First-principles data

formula; symmetry; system; functional; result
TiW3Si8; P4/mmm; -; r²SCAN; N(E) within ~0.4 eV of E_F 0.204 states/eV per atom
In2H2IBr3; P3m1; -; rVV10; atomic volume 23.0 Å³/atom
PtPd2; Cmcm; -1.5% uniaxial strain along [001]; r²SCAN; lowest optical phonon frequency at Γ (imaginary shown as negative) 99.32 1/cm
Pt3Ru6NbTa2; C2/m; at 2 GPa; HSE06; atomic volume 14.5 Å³/atom
TiSiC2; P-4m2; -1% uniaxial strain along [001]; GGA-PBEsol; atomic volume 11.6 Å³/atom
ordered Ga0.25In0.75Sb0.75As0.25; Pmm2; -; optB88-vdW; lowest optical phonon frequency at Γ (imaginary shown as negative) 28.85 1/cm
GaAl2InBAs5; Cm; +3% biaxial strain in the (001) plane, other dimensions held; WC; calculated smallest direct gap 0.512 eV
NiCuO2; C2/m; +1% biaxial strain in the (001) plane, other dimensions held; PET-OMat-S (machine-learned potential); lowest optical phonon frequency at Γ (imaginary shown as negative) 145.1 1/cm